Simulation summary

## tetragonal ordered Na0.5Li0.5Cl (P4/mmm)
rSCAN results
remark: doubtful: it includes the strain energy of another functional's geometry
ΔH_mix relative to LiCl (Fm-3m) and NaCl (Fm-3m): 35.87 meV atom⁻¹

## Na3LiCl4 (Pm-3m)
DFT (PBEsol) results
remark: doubtful: the cell and its end members may not have kept one structure
ΔH_mix relative to LiCl (Fm-3m) and NaCl (Fm-3m): 26.16 meV atom⁻¹

## cubic ordered Na0.25Li0.75Cl (Pm-3m)
HSE06 hybrid DFT results
remark: doubtful: it includes the strain energy of another functional's geometry
ΔH_mix relative to LiCl (Fm-3m) and NaCl (Fm-3m): 31.96 meV atom⁻¹